First-principles data

Crystal, Symmetry, Case, Functional, Result, experiment
InGa5P6, Pmm2, "Cd substituting for Ga (site 3 of 3), 1 in 10", r2SCAN+D3(BJ), calculated max. energy gap near E_F 1.421 eV; calculated E_LUMO − E_HOMO 0.000 eV, -
zinc-blende HgTe, -, "substitutional tin impurity at the mercury site, substituted fraction x = 1/16", HSE06 hybrid DFT, calculated max. energy gap near E_F 0.374 eV; calculated E_LUMO − E_HOMO 0.374 eV, undoped HgTe (F-43m): band gap = 0.0 eV (300 K)
orthorhombic CaLaCuSSe₂, Cmcm, -, HSE06 hybrid DFT, calculated max. energy gap near E_F 1.860 eV; calculated E_LUMO − E_HOMO 1.860 eV, -
rhombohedral GeSi₁₁, R3, "substitutional tin impurity at the germanium site, substituted fraction x = 1/4", SCAN, calculated max. energy gap near E_F 0.638 eV; calculated E_LUMO − E_HOMO 0.638 eV, -
LiSb3O8, P21/c, -, TASK, calculated max. energy gap near E_F 2.491 eV; calculated E_LUMO − E_HOMO 2.491 eV, -
tetragonal BeZnGe₂As₄, I4̄2m, "substitutional tellurium impurity at the arsenic site, substituted fraction x = 1/16", HSE06 hybrid DFT, calculated max. energy gap near E_F 0.373 eV; calculated E_LUMO − E_HOMO 0.000 eV, -
monoclinic Sc₄GaAl₂N₇, Cm, "neutral vacancy on the scandium sublattice (site 1 of 4), 28-atom simulation cell", HSEsol, calculated max. energy gap near E_F 1.433 eV; calculated E_LUMO − E_HOMO 0.000 eV, -
MgLa2SnO6, R-3, "Ba substituting for La, 1 in 6", HSE06 hybrid DFT, calculated max. energy gap near E_F 5.331 eV; calculated E_LUMO − E_HOMO 0.000 eV; total spin moment per cell 1 Bohr magnetons; maximum local spin moment 0.212 Bohr magnetons, -
tetragonal K₃CrO₈, I4̄2m, "neutral lithium in an interstitial position, 24-atom simulation cell", HSE06 hybrid DFT, calculated max. energy gap near E_F 2.851 eV; calculated E_LUMO − E_HOMO 2.851 eV; total spin moment per cell 3 Bohr magnetons; maximum local spin moment 2.120 Bohr magnetons, -
PtPdS4, P21/c, -, HSE06 hybrid DFT, calculated max. energy gap near E_F 1.319 eV; calculated E_LUMO − E_HOMO 1.319 eV, -
orthorhombic LaAuSTe, Pbcm, -, HSE06 hybrid DFT, calculated max. energy gap near E_F 1.174 eV; calculated E_LUMO − E_HOMO 1.174 eV, -
monoclinic AgBi₂Se₃Cl, P2₁/m, "substitutional iodine impurity at the chlorine site, substituted fraction x = 1/4", HSE06 hybrid DFT, calculated max. energy gap near E_F 1.171 eV; calculated E_LUMO − E_HOMO 1.171 eV, -
Ag2CdSiS2Se2, Fmm2, "O substituting for S, 1 in 8", HSE06 hybrid DFT, calculated max. energy gap near E_F 1.243 eV; calculated E_LUMO − E_HOMO 1.243 eV, -
cubic Cs₂SiH₆, Fm3̄m, "neutral vacancy on the silicon sublattice, 36-atom simulation cell", vdW-DF, calculated max. energy gap near E_F 1.874 eV; calculated E_LUMO − E_HOMO 1.874 eV, -
Zn2Sn2AsSb3, C2, "Si substituting for Sn, 1 in 8", HSE06 hybrid DFT, calculated max. energy gap near E_F 0.536 eV; calculated E_LUMO − E_HOMO 0.536 eV, -
trigonal GeBi₄STe₆, P3̄m1, -, PBEsol0, calculated max. energy gap near E_F 1.290 eV; calculated E_LUMO − E_HOMO 1.290 eV, -